{"formula": "In2Ga3AlSb6", "sg": "Cm", "xc": "vdW-DF", "remark": "doubtful: it includes the strain energy of another functional's geometry", "E_form [eV/atom]": -0.1}
{"formula": "ZrHfCSi", "sg": "Pmc21", "xc": "r2SCAN+D3(BJ)", "remark": "doubtful: it includes the strain energy of another functional's geometry", "E_form [eV/atom]": -0.5}
{"formula": "InGaSe3 (indium gallium selenide)", "sg": "R3c", "xc": "r2SCAN", "remark": "doubtful: it includes the strain energy of another functional's geometry", "E_form [eV/atom]": -0.5}
{"formula": "Si5C2Ge3", "sg": "Cm", "xc": "r2SCAN", "remark": "doubtful: it includes the strain energy of another functional's geometry", "E_form [eV/atom]": 0.2}
{"formula": "Cd2I3Cl", "sg": "R-3m", "case": "nanosheet, 1-layer-thick film", "xc": "MS2", "remark": "doubtful: it includes the strain energy of another functional's geometry", "E_form [eV/atom]": -0.8}
{"formula": "ZnMgGa2Al2O8", "sg": "Imm2", "xc": "MACE-MPA-0 (machine-learned potential)", "E_form [eV/atom]": -2.5}
{"formula": "Fe2CoNi intermetallic", "sg": "Pmmm", "xc": "PBEsol", "E_form [eV/atom]": 0.0}
{"formula": "GeSi4C", "sg": "P3m1", "xc": "LDA", "remark": "doubtful: it includes the strain energy of another functional's geometry", "E_form [eV/atom]": 0.3}